DFT results

* BiCl<sub>6</sub>MgRb [No. 149], Cl<sub>i</sub> (q = 0), 27-atom cell, from the pure elements: DFT (r2SCAN) defect formation enthalpy ΔH<sub>f</sub> 1.09 eV
* AgHoTe<sub>2</sub> [No. 113]: DFT (r2SCAN) net magnetic moment μ 0.97 μ_B/atom